We ran PBEsol on ordered Ga0.4Al0.6N (R3m, no. 160) and found that its birefringence (ne − no) is -0.005. When ordered Hf0.75Ti0.25RhBi (P-43m, no. 215) is calculated with EV93, the birefringence (ne − no) is 0.000. We ran PBEsol on ordered AlSb0.75As0.25 (P-43m, no. 215) and found that its birefringence (ne − no) is 0.000. When Sr2H3Br (P-3m1, no. 164) (in the Ba2H3Br lattice) is calculated with r²SCAN (remark: doubtful: two programs disagree under PBEsol), the birefringence (ne − no) is -0.077.